Simulation summary

We ran DFT-r2SCAN on rhombohedral AuPt3BaK in R3m and found that its mean atomic volume is 21 Å^3/atom.